{"formula": "Y3Co2In", "sg": "P4/mmm", "xc": "r2SCAN meta-GGA", "on-site magnetic moment m_Co [μ_B]": 1.52}
{"formula": "BaPH", "sg": "R3m", "xc": "r2SCAN meta-GGA", "conduction-band effective mass parallel to the ab plane [m0]": 0.51, "m_e* along c [m0]": 0.39}
{"formula": "YZr2Zn9", "sg": "R-3m", "xc": "r2SCAN meta-GGA", "remark": "metallic, and in good metals electrons carry most of the heat", "bulk/shear modulus ratio": 1.74, "longitudinal sound velocity [km s⁻¹]": 5.02, "transverse acoustic velocity [km s⁻¹]": 2.86, "average sound velocity [km s⁻¹]": 3.18, "Debye temperature (Θ_D) [K]": 372, "κ_L,min [W/mK]": 0.92}
{"formula": "AuScGeS3", "sg": "Cmcm", "xc": "r2SCAN meta-GGA", "effective hole mass parallel to b [m0]": 0.19, "hole effective mass along the a axis [m0]": 0.39, "hole effective mass along the c axis [m0]": 1.5}